DFT results

With DFT-r2SCAN, we obtain for the fcc Rh Σ3(112)[1$\bar{1}$0] symmetric tilt GB with N solute (interstitial, 1.41 solute atoms per nm²) a closest N-Rh approach of 1.96 Å, a q$_{Bader}$(N solute) of -0.85 e and a normal expansion relative to the clean grain boundary of 0.08 Å.